Simulation summary

Crystal & Theory & Remark & Eth (thermochemical, 0 K) [eV] \\
\hline
P(CF3)⁻ formation by electron attachment to gas-phase PH(CF3) with loss of a neutral hydrogen atom & CCSD(T)//ωB97X-D3(BJ) & not checked against measurements & 1.44 \\
the gas-phase dissociative ionization e⁻ + PH2(tBu) → PH(tBu)⁺ (rearranged) + H + 2 e⁻ & r²SCAN-D4//ωB97X-D3(BJ) & not checked against measurements & 9.92 \\